First-principles data

Compound & Symmetry & System & Functional & Remark & Result \\
\hline
triclinic La$_7$Sc$_8$ThO$_{24}$ & P$\bar{1}$, triclinic & - & DFT (r2SCAN) & - & formation enthalpy -3.80 eV atom⁻¹ \\
Cd6ZnSb2Te4 & C2 & (111) surface & r2SCAN+rVV10 & perhaps lowered by a distortion & specific surface energy 0.49 J/m^2 \\
LiSr2CuAs2 & Pmmn & (001) surface & r2SCAN+rVV10 & - & specific surface energy 0.70 J/m^2 \\
tetragonal Ac$_2$Pd$_5$Au & P4/mmm, tetragonal & - & DFT (r2SCAN) & - & incompressibility 106 GPa \\
tetragonal In$_2$TeS$_4$ & I4/m, tetragonal & - & DFT (r2SCAN) & - & ε$_∞$ (r2SCAN) 7.31 \\
Ta2SiO7 & C2/c & - & DFT (r2SCAN) & - & G-modulus 72 GPa; Young modulus 178 GPa \\
tetragonal Sc$_2$Hf$_3$CN$_4$(001) surface & I4/mmm, tetragonal & - & the study of adsorption in HSE06 (starting from r2SCAN's structures) & - & ΔE_H* (HSE06) 0.35 eV \\
Sr4U2O9 & P21/c & - & r2SCAN+U & - & D$_{calc}$ 6.70 g cm⁻³; energy above the convex hull of competing phases -44 meV per atom \\
triclinic Mn$_{17}$O$_4$(AsO$_6$)$_2$(AsO$_4$)$_4$ & P$\bar{1}$, triclinic & - & r2SCAN+U & - & theoretical fundamental gap including spin–orbit effects 1.76 eV \\
tetragonal indium orthophosphate & I4$_1$/a, tetragonal & - & DFT (r2SCAN) & - & net spin moment 0.00 Bohr magnetons per atom \\
rhombohedral PdV$_2$F$_{12}$ & R$\bar{3}$, rhombohedral & - & r2SCAN+U+rVV10 & - & maximum atomic magnetic moment μ$_{max}$ 1.40 μ_B; J$_s$ 0.00 T; energy of the lowest non-ferromagnetic order relative to the ferromagnetic state -3 meV per magnetic atom \\
cubic Sr$_4$Be$_4$Ge$_{19}$(211) surface & I$\bar{4}$3m, cubic & - & DFT (r2SCAN) & may be polar & specific surface energy 0.95 J/m^2 \\